Computed values

| compound | functional | remark | result |
|---|---|---|---|
| R-3c Al2O3(0001) on Fm-3m CsF(110) | r²SCAN+rVV10 with HSE06 band edges | - | VBO (film relative to the substrate) 1.03 eV; CBO (film relative to the substrate) 1.88 eV |
| cubic LuPd(100) grown on cubic NaF(100) | r²SCAN+rVV10 | this method failed a lab check: work of separation | work of separation (WoS) 0.395 J m-2 |